DFT results

At the HSE06, on the structure from r2SCAN+U, of the electrons alone, at long wavelengths level, Cr₄Ti₅GeO₁₈ (space group P1) shows a real part of the refractive index of 2.293 and a birefringence of 0.156.

According to r2SCAN, of the electrons alone, at long wavelengths, Li₄Al₄Ti₂Nb₄WO₂₅ (space group P1) has a real part of the refractive index of 2.121 and a birefringence of 0.186.

At the HSE06, on the structure from r2SCAN+U+rVV10, of the electrons alone, at long wavelengths level, Cu(BF₄)F (space group P2₁/c) shows a real part of the refractive index of 1.416 and a birefringence of 0.048.

At the r2SCANh, of the electrons alone, at long wavelengths level, WO₃ (space group P2₁/c) shows a real part of the refractive index of 2.224 and a birefringence of 0.255. When WO3 (phase not stated) is measured, the refractive index is 2.27 (film, at 550 nm, sputtered at -150 V substrate bias, weakly crystalline).

According to HSE06, of the electrons alone, at long wavelengths, YTiOsO₆ (space group P312) has a real part of the refractive index of 2.222 and a birefringence of 0.335.

According to r2SCAN, of the electrons alone, at long wavelengths, Mg4BeSi10O25 (space group Cmme) has a real part of the refractive index of 1.492 and a birefringence of 0.029.

According to r2SCANh, of the electrons alone, at long wavelengths, Lu₃Ga₂Al₃O₁₂ garnet has a real part of the refractive index of 1.865 and a birefringence of 0.000.

According to HSE06, of the electrons alone, at long wavelengths, Ba₃Sc₂IrO₉ (space group P3̄m1) has a real part of the refractive index of 2.246 and a birefringence of 0.051.

At the HSE06, of the electrons alone, at long wavelengths level, GdB₃O₆ (space group P1̄) shows a real part of the refractive index of 1.649 and a birefringence of 0.132.

According to HSE06, on the structure from r2SCAN, of the electrons alone, at long wavelengths, YTiRuO₆ (space group P1) has a real part of the refractive index of 2.323 and a birefringence of 0.334.

According to HSE06, on the structure from r2SCAN+U, of the electrons alone, at long wavelengths, La2NiTiO6 (space group P21/c) has a real part of the refractive index of 2.242 and a birefringence of 0.073.

At the r2SCAN, of the electrons alone, at long wavelengths level, WMn₂P₁₂ (space group C2/c) shows a real part of the refractive index of 4.447 and a birefringence of 0.116.

At the HSE06, on the structure from r2SCAN+U, of the electrons alone, at long wavelengths level, LiCu₂GaTi₂O₈ (space group Imm2) shows a real part of the refractive index of 2.074 and a birefringence of 0.173.

At the HSE06, on the structure from r2SCAN+U, of the electrons alone, at long wavelengths level, AlCrV2O8 (space group P-1) shows a real part of the refractive index of 2.230 and a birefringence of 0.167.

At the r2SCAN0, of the electrons alone, at long wavelengths level, Cd₂SiO₄ (space group R3̄) shows a real part of the refractive index of 1.684 and a birefringence of 0.035. Measurements on Cd2SiO4 (Fddd) find a size of the birefringence of 0.014 (at 589 nm).

According to PBEsol, of the electrons alone, at long wavelengths, Na2Al4O7 (space group P-3) has a real part of the refractive index of 1.732 and a birefringence of 0.012.